First-principles data

We ran DFT-HSE06 on an O vacancy near the interface of monoclinic ZrO2(001) on amorphous SiO2 (0.8 Å into the monoclinic ZrO2 from interface 2, at a site bonded to 2 Zr) (remark: one site in one model; this method missed its lab check) and found that its isotropic part of the 91Zr hyperfine tensor at the atom with the largest spin, charge state -1 is -29.8 MHz.
We ran DFT-HSE06 on an O vacancy near the interface of orthorhombic Hf0.5Zr0.5O2(100) on amorphous Al2O3 (2.8 Å into the orthorhombic Hf0.5Zr0.5O2 from interface 2, at a site bonded to 2 Hf + 2 Zr) (remark: one site in one model; this method missed its lab check) and found that its isotropic part of the 91Zr hyperfine tensor at the atom with the largest spin, charge state -1 is 37.7 MHz.